First-principles data

isolated Mn adatom on Pt(111) under 1.5% biaxial compressive strain by PBEsol (remark: the same calculation in r2SCAN+rVV10 missed its lab check on metal adatoms) -> E$_{ads}$ (vs. isolated atom, negative = bound) -4.309 eV
individual Ti atom on the (0001) surface of Zr by RPBE (remark: the same calculation in r2SCAN+rVV10 missed its lab check on metal adatoms; the program warned about an electronic state; the slab's magnetism may be an artefact) -> E$_{ads}$ (vs. isolated atom, negative = bound) -3.694 eV